- HI adsorbed on Si-terminated NbSi2(10-12) precovered with 9.8 Si per nm², 1.53 nm² cell: rev-vdW-DF2 (remark: an adsorbed state may be short-lived) I–H bond distance in the adsorbate 1.65 angstrom
- monoclinic hafnia, Ti–vacancy defect pair (TiHf–VO), on O bonded to 4 Hf at 2.20 Å on average, magnetization 1 μB per cell at charge -1 and 2 μB per cell at charge -2: DD-r²SCAN (remark: the host also self-traps holes; such values missed their lab check) PL FWHM (0 K, hole capture, initial charge -2) 0.51 eV
- amorphous InZnO_x (In/Zn = 2/1), Zn atom (neighbours O at 1.96, 2.00, 2.06 and 2.14 Å; H at 1.67 Å; nearest metal In at 3.00 Å; 1.67 Å from the defect) at interstitial H (charge -1; as H on metal; nearest metals Zn at 1.7 Å, In at 1.9 Å, In at 2.7 Å, In at 3.1 Å and In at 3.2 Å): LAK on r²SCAN geometries (remark: such values missed their lab check; a learned potential made the glass; usually not the lowest form at this charge; the sign means little, as η is near 1) QCC C_Q for Zn-67 9.7 MHz, electric-field-gradient (EFG) asymmetry η 0.99
- hydroxylated wurtzite ZnO(0001) (5.6 bridging OH/nm²), O atom (in C2H7O3Sn; bonded to H and Sn) of the adsorbed product of the step O-Sn(OMe)3* + H2O → O-Sn(OH)(OMe)2* + MeOH (earlier: Sn(OMe)4 monomer binds at O-H and loses OMe as MeOH), adsorbate coverage of 0.92 per nm²: HSE06 ΔSCF on r²SCAN+rVV10 geometries (remark: its lab check passed, but had no case like this; the slab has an unscreened polarization field; the slab's own field lowers the top's lines by roughly 0.2 eV against the substrate's; the product may have lower forms) O 1s core-level binding energy (CLBE, from the surface's pre-adsorption vacuum level, aligned to one measured peak) 534.98 eV, O 1s core-level shift with respect to the substrate line 1.87 eV
- m-zirconium dioxide, Si–Ta defect pair (SiZr–TaZr), defect charge of +1: r²SCAN (remark: such values missed their lab check) initial-state O 1s ΔBE referenced to the defect-free host (1 atom, distance to defect center 1.6 Å, algebraic minimum over 2 nonequivalent sites at that distance) -0.22 eV, O 1s BE(defective) − BE(pristine), initial state only, single atom, higher-valued of 2 kinds of site at 1.6 Å from the defect centre -0.08 eV, initial-state ΔBE(O 1s) vs. defect-free crystal (single atom at r = 2.0 Å from defect center) 0.58 eV, initial-state O 1s ΔBE referenced to the defect-free host (1 atom, distance to defect center 2.4 Å, algebraic minimum over 2 nonequivalent sites at that distance) 0.32 eV, O 1s BE(defective) − BE(pristine), initial state only, single atom, higher-valued of 2 kinds of site at 2.4 Å from the defect centre 0.69 eV, initial-state ΔBE(O 1s) vs. defect-free crystal (single atom at r = 2.7 Å from defect center) 0.24 eV
- hexagonal hafnium diboride (HfB2) in P6/mmm, V_Hf–N complex, N neighboring 2 B, incl. Hf vacancy formation, μ_N from NH3 with H2 as product, μ_Hf from pure Hf: r²SCAN (remark: not checked against measurements) solution energy without ZPE correction 8.34 eV, zero-point-corrected energy of solution ΔE_sol 7.92 eV
- gaseous WCl4(OH), name: tetrachloro(hydroxo)tungsten: G0W0@ωB97X-D3(BJ)//ωB97X-D3(BJ) (remark: not checked against measurements) electron binding energy of occupied level 19, numbered downward from the highest with degenerate levels taken together 32.3 eV
- an extra V atom in amorphous Ta40W35Si25, relaxed from the largest voids, mean over sites: r²SCAN (remark: a learned potential made the glass) Bader charge of V at the transition state of the easiest hop 0.51 e, volume enclosed by the zero-flux surfaces around V at the lowest-barrier hop's saddle point 11.3 Å^3, V magnetic moment at the saddle point of the easiest hop 0 Bohr magnetons, nearest-neighbor distance of V at the saddle point of the lowest-barrier hop 2.33 angstrom
- gaseous Sn(OH)(iPr-amd), name: (N,N'-diisopropylacetamidinato)(hydroxo)tin: binary-encounter-Bethe (BEB) theory on Hartree-Fock orbitals with an ωB97M-V threshold (remark: not checked against measurements) electron kinetic energy at the ionisation cross-section peak (E_peak) 76 eV
- clean (100) facet of TiN, ordered monolayer of the carboxylic acid C12H25NO2 (R-COOH → RCOO* + ½ H2, R = 11-aminoundecyl): r²SCAN+rVV10 on rev-vdW-DF2 geometries (remark: this kind of calculation missed its lab check) packing density with the lowest energy per molecule among 3.2, 3.74 and 4.48 3.74 molecules/nm²
- V_O + 2H near the SiO2/4H-SiC(11-20) interface, 0.6 Å deep in a-SiO2, measured from interface 1: TASK (remark: one site in one model; one charge is only metastable; the passivant doesn't stay bonded at the defect; a nearby site is lower; a lower state of another sort isn't counted; the defect moves or rebonds away from this site; the same calculation in HSE06 missed its lab check) (+2/+1) charge transition level above the VBM of 4H-SiC -1.26 eV
- amorphous phase of In-Ga-Zn-O with 1:1:4 cation stoichiometry, Zn atom (with a share of the trapped electrons; neighbours O at 2.03, 2.06 and 2.06 Å; nearest metal Zn at 2.45 Å; 2.31 Å from the defect) at interstitial H (charge -1; as a hydroxyl; nearest metals Zn at 2.3 Å, Zn at 2.5 Å, Zn at 2.5 Å, Zn at 2.6 Å and Zn at 2.9 Å): LAK ΔSCF on r²SCAN geometries (remark: not checked against measurements; a learned potential made the glass; metals trap two of the electrons, and in HSE06 such forms are almost never as stable as charge +1; includes a lasting rearrangement of the glass; without the cell's charged background, about 0.2 eV higher per unit of positive charge) Zn 2p chemical shift in binding energy, referenced to the average of all Zn sites in the defect-free film 0.28 eV
- bare Ir(111), ordered monolayer of the thiol C6HF5S (R-SH → RS* + ½ H2, R = pentafluorophenyl), 2.62 molecules per nm², 1 per cell: BEEF-vdW on rev-vdW-DF2 geometries (remark: not checked against measurements) work function of the unfunctionalized surface 5.72 eV
- amorphous phase of In-Ga-Zn-O with 3:1:1 cation stoichiometry, O atom (neighbours Ga at 1.80 Å (which has 4 O), In at 2.04 Å (5 O), In at 2.32 Å (6 O); 3.34 Å from the defect) at an O vacancy holding one H (charge -1; as H on metal; the missing O was bonded to 2 In and 2 Zn; nearest metals Zn at 1.7 Å, In at 2.2 Å, Zn at 2.3 Å, In at 2.6 Å and Zn at 3.7 Å): LAK ΔSCF on r²SCAN geometries (remark: not checked against measurements; a learned potential made the glass; it may ionize in a larger cell; metals trap two of the electrons, and in HSE06 such forms are almost never as stable as charge +1; without the cell's charged background, about 0.2 eV higher per unit of positive charge) O 1s chemical shift in binding energy, referenced to the average of all O sites in the defect-free film -0.13 eV
- clean Si(001)-(2×1) modelled with a four-dimer supercell, neutral In atom on Si's site, periodic surface cell, 1.18 nm²: rev-vdW-DF2//r²SCAN+rVV10 (remark: r2SCAN+rVV10 missed its lab check; may include the trapping of the dopant's carrier) layer-9-to-top-layer segregation energy, negative values favour segregation -1.43 eV, segregation energy to the 2nd atomic layer from the 9th (negative = energetically favored) -0.77 eV, ΔE(9→3) between dimer rows, negative when favorable -0.51 eV, segregation energy from the ninth to the third atomic layer (under a dimer row), negative if favourable -0.71 eV, E(layer 4, between dimer rows) − E(layer 9) -0.30 eV, energy change on moving the atom from the ninth to the fourth layer, beneath a dimer row -0.05 eV
- orthorhombic magnesium zinc oxide MgZnO2 in Pmc21, Y-for-Mg substitution (YMg), ordered alloy, chemical potentials referenced to the elemental phases: HSE (remark: a hybrid suits this metal reservoir poorly; not checked against measurements) formation energy (EF = Eg/2) -2.41 eV, lowest-formation-energy charge state at midgap 1 e, charge-state +1 formation energy (EF at the VB maximum) -4.34 eV